First-principles data

Crystal & Functional & Remark & Forward barrier E$_a$,fwd, referenced to the adsorbed reactant [eV] \\
\hline
*CHCHC → *CCHC + *H over Ru(0001) & rev-vdW-DF2 & this method missed its lab check & 0.65 \\